DFT results

Formula	Symmetry	Case	expt.	Functional	Remark	Result
Ca2 Cd1 O3	Immm	(001) surface plane, 10.0-Å-thick slab	-	hybrid DFT (HSE06)	-	electron affinity χ 1.5 eV
Mo1 Nb3 W2	P4mm	(110) surface plane, 4.5-Å-thick slab	-	DFT (PBEsol)	-	E_vac − E_F 4.5 eV
Al5 Fe1	Pmma	(001) surface plane, 20.8-Å-thick slab	-	r2SCAN+rVV10	-	specific surface energy 1.5 J m⁻²
chalcopyrite ZnSnP2	I-42d	Mo substituting for Zn, 1 in 8	-	MS2	doubtful: it includes the strain energy of another functional's geometry	energy of substitution 2.1 eV
alpha-TeO2	P41212	Bi substituting for Te, 1 in 8	-	DFT (r2SCAN)	-	cell spin magnetic moment 1 μB; largest local spin magnetic moment μ_spin 0.070 μB
Ag4 Ba1 Sb2	P4_2/mnm	(001) surface plane, 11.2-Å-thick slab	-	hybrid DFT (HSE06)	-	density of states N(E) averaged over approximately E_F ± 0.2 eV 0.199 states/eV per atom
Cu2 Ge1 S3	Cmc2_1	(110) surface plane, 11.1-Å-thick slab	-	hybrid DFT (HSE06)	-	ionization potential 5.9 eV
Cl4 Ta1	C2/m	V(Cl)[0] (site 1 of 3), Cl-rich case, periodic cell with 40 atoms	-	rVV10	-	defect formation enthalpy ΔH_f 4.1 eV
zinc-blende HgSe	F-43m	Ir(Hg), substitution level 1/16	-	r2SCAN+D3(BJ)	doubtful: the moment doesn't fit the electron count, so bands are partly filled on this k-mesh	cell spin magnetic moment 2.037 μB; largest local spin magnetic moment μ_spin 1.004 μB
theta-Al2Cu	I4/mcm	Ti(Cu), 12.5% Ti-doped	-	DFT (r2SCAN)	-	density of states N(E) averaged over approximately E_F ± 0.4 eV 0.364 states/eV per atom
In1 P1	-	(110) surface plane, 14.5-Å-thick slab	surface energy = 0.86 J/m² (single crystal, (110) face, indentation bend fracture)	DFT (r2SCAN)	-	specific surface energy 0.7 J m⁻²
Cu2 Ir1 Ni1	P4mm	(110) surface plane, 3.7-Å-thick slab	-	PBEsol+SOC	doubtful	E_vac − E_F 5.1 eV
Al4 Mo2 Sc1	I4/mmm	(101) surface plane, 12.3-Å-thick slab	-	hybrid DFT (HSE06)	-	calculated E_gap 0.0 eV
B2 ScAg	Pm-3m	(110) surface, 14.4 Å film	-	r2SCAN+rVV10	-	E_vac − E_F 3.8 eV
ordered InSe0.75S0.25	Pm	V(Se)[0] (site 1 of 3), 32 atoms/cell	-	HSE06+D3(BJ)	-	calculated widest gap in the density of states around E_F 1.262 eV; calculated HOMO-LUMO energy gap ΔE_HL 1.262 eV
Hf1 S3 Se3 Zr2	Cm	sheet, thickness 1 layer	-	TASK	doubtful	ionization potential 6.3 eV
Hf1 Mg1 Zn1 Zr1	P4mm	(110) surface plane, 4.4-Å-thick slab	-	PET-OMat-S (machine-learned potential)	-	specific surface energy 1.2 J m⁻²
Al3 O6 Y1	-	(100) film, thickness t ≈ 10 Å (ordered-cell indices)	-	hybrid DFT (HSE06)	-	ionization potential 6.0 eV
Mg1 Pb1 Se3 Sn1	P3m1	Ga(Sn), substitution level 1/4	-	DFT (r2SCAN)	doubtful	cell spin magnetic moment 0.222 μB; largest local spin magnetic moment μ_spin 0.057 μB
Au1 Bi1 La1	P6_3/mmc	In(Au), substitution level 1/12	-	MS-PBEl	doubtful: it includes the strain energy of another functional's geometry	energy of substitution 1.5 eV
NaSr3TaO6	R-3c	neutral Sr vacancy, 44-atom cell	-	TASK	-	cell spin magnetic moment 2 μB; largest local spin magnetic moment μ_spin 0.452 μB
Ag2Cu3	I4/mmm	-	-	DFT (PBEsol)	-	bulk modulus K 143 GPa
Ba4 Ge4 Si3 Sn1	P1	-	-	PET-OMat-S (machine-learned potential)	-	average volume per atom 29 Å³/atom
C2 Se1 Sn1 Zr4	P-6m2	Se(C)[0], 32-atom supercell, elemental reference states	-	rSCAN	doubtful: it includes the strain energy of another functional's geometry	defect formation enthalpy ΔH_f 1.2 eV
Ba3 Fe1 O6 Sb2	P-3m1	(10-10) surface plane, 15.0-Å-thick slab	-	DFT (PBEsol)	not the ground state	calculated E_gap 0.0 eV
ordered Si1.5Ge0.5C	Pmn2_1	Si(Ge)[0], 24 atoms/cell	-	DFT (r2SCAN)	-	average displacement of first-nearest-neighbor atoms away from the defect site -0.040 Å; maximum host-atom displacement 0.043 Å
ordered Sn0.25Ge0.125Si0.625	P3m1	-	-	HISS	-	calculated widest gap in the density of states around E_F 0.433 eV; calculated HOMO-LUMO energy gap ΔE_HL 0.433 eV
Al5 As2 P2 Sb1	Cm	-	-	DFT (r2SCAN)	-	calculated widest gap in the density of states around E_F 0.584 eV; calculated HOMO-LUMO energy gap ΔE_HL 0.584 eV
F6 Fe1 Mg1 Sn1	C2	-	-	DFT (r2SCAN)	-	magnetic moment 0.4 μB/atom
Ba2 Na2 O2 S4 U1	P-1	-	-	DFT (r2SCAN)	-	a-axis lattice constant 6.395 Å; b lattice parameter 6.743 Å; unit-cell parameter c 6.793 Å
MgPd7Te2	I4/mmm	neutral Te vacancy, 30-atom cell, from the pure elements	-	TM	doubtful: it includes the strain energy of another functional's geometry	defect formation enthalpy ΔH_f 3.2 eV
HfPd2Au	P4/mmm	(110) surface, 4.8 Å film	-	hybrid DFT (HSE06)	-	E_vac − E_F 4.3 eV